[optB88-vdW//rev-vdW-DF2] reaction Al(CH₃)₂BrCl* + ZrBr₃* → Zr(CH₃)Br₃* + Al(CH₃)BrCl* on Al-terminated D023-ZrAl₃(110) (remark: the same calculation in rev-vdW-DF2 missed its lab check; further bonds break past the saddle): activation barrier from reactants adsorbed at infinite separation = 1.44 eV
[RPBE//rev-vdW-DF2] the reaction Si3H8* + F* → SiH3SiH2SiH2* + HF* on Si-terminated IrSi(011) (axes b < a < c) precovered with 5.1 F per nm², 1.57 nm² cell (remark: an adsorbed state may be short-lived; it may split as it lands; the surface itself rearranges; the layer rearranges into a higher form than its reference, and a lower one may exist; the barrier may be too high, as the path starts above the reactants' lowest state; only an estimate, as no saddle converged; further bonds break past the saddle): activation barrier from reactants adsorbed at infinite separation = 1.42 eV